1. VFeCoAu (space group No. 47): PBEsol (remark: doubtful) magnetic moment 0.24 μB/atom
2. AlCoF6 (space group No. 148): r²SCAN magnetic moment 0.50 μB/atom
3. Mn5Co6Si (space group No. 71), +1.5% biaxial strain in the (001) plane: PBEsol magnetic moment 1.75 μB/atom
4. Mn2Fe3Pt2Ni (space group No. 25), at 9 GPa: HSE06 (remark: not the ground state; doubtful: it relaxed to a cell whose proportions differ from the given one's by over 8%) magnetic moment 2.46 μB/atom
5. Pb2FeAsO6 (space group No. 225): optB88-vdW+SOC (remark: not the ground state) magnetic moment 0.50 μB/atom
6. MnOsSe2 (space group No. 115): LDA magnetic moment 0.45 μB/atom
7. CaFeOS (space group No. 36): r²SCAN magnetic moment 0.00 μB/atom
8. Mg3HfTi2Ag6 (space group No. 65), on the lattice of Mg3HfTi2Pd6: PBEsol magnetic moment 0.18 μB/atom
9. tetragonal KMnF3 (space group No. 140): PBEsol+U (remark: not the ground state) magnetic moment 1.00 μB/atom
10. TiCr2Ag9 (space group No. 123): LDA magnetic moment 0.91 μB/atom
11. Pr2O2S (space group No. 164): WC magnetic moment 0.80 μB/atom
12. Cs2LiVI6 (space group No. 164), +3% uniaxial strain along [0001]: vdW-DF2 magnetic moment 0.20 μB/atom
13. VHfTaS6 (space group No. 146), on the lattice of VHfTaSe6: v2-sregTM magnetic moment 0.22 μB/atom
14. W2V2STe7 (space group No. 156), +2% biaxial strain in the (0001) plane: rev-vdW-DF2 magnetic moment 0.15 μB/atom
15. Mn2Mo2Cr3Ru (space group No. 47), at 3 GPa: PBEsol (remark: doubtful) magnetic moment 0.34 μB/atom
16. TiCo5 (space group No. 8), +1.5% biaxial strain in the (010) plane: PBEsol magnetic moment 0.88 μB/atom